Computed values

Q: What does r2SCAN+rVV10 give for tetragonal HfS (hafnium monosulfide) (I41md, tetragonal)?
A: The ΔE relative to P-6m2 is 26.17 meV atom⁻¹.